## Ag2AlGaS4 (#5)
PET-OMAD-S (machine-learned potential) results
energy of mixing from AgGaS2 and AgAlS2 in the I-42d structure: 1.397 meV/atom